According to HISS, Pb3 S2 Te3 Zn2 (Imm2) has a theoretical band-gap energy of 0.6 eV.
According to r²SCAN+D3(BJ), Bi2 Ge1 La6 (Amm2) has a theoretical band-gap energy of 0.0 eV.
At the HSE06 level, F6 Ge1 Li1 Rb1 (P312) (+2% biaxial strain in the (11-20) plane) shows a theoretical band-gap energy of 8.6 eV.
According to r2SCAN, Mo3 Ta4 (I4mm) has a theoretical band-gap energy of 0.0 eV.
At the optB86b-vdW level, TiMo15 (Pm-3m) shows a theoretical band-gap energy of 0.0 eV.
According to PBEsol, Be1 Mg2 Se1 Te2 (Imm2) (-2.4% biaxial strain in the (010) plane) has a theoretical band-gap energy of 1.3 eV.
At the r2SCAN level, Cd4 Cu1 Pd5 (P4/mmm) shows a theoretical band-gap energy of 0.0 eV.
According to r2SCAN, C1 Si1 Ti3 (Cmcm) has a theoretical band-gap energy of 0.0 eV.